With r2SCAN, we obtain for a slab model of the (10-10) surface of SrPt2CuSi2 (≈11-Å-thick layer with the outermost Pt substituted by Co, indices in the ordered crystal's lattice basis) (remark: doubtful) a DOS spin polarization near E_F of -22.63 %.
With PBEsol, we obtain for a Te_Se center (site 1 of 2) in a sheet of In2SSe2 (1 out of 8) an electron affinity (EA) of 4.55 eV.
With r2SCAN, we obtain for Au2InSb (Pm) (remark: doubtful: it includes the strain energy of another functional's geometry) a mixing enthalpy with respect to P21/m AuSb and P21/m AuIn of 6.895 meV atom⁻¹.
With HSE06, we obtain for Zr2Ta3Si4 (P21/c) a N(E) within ~0.4 eV of E_F of 0.277 states/eV per atom.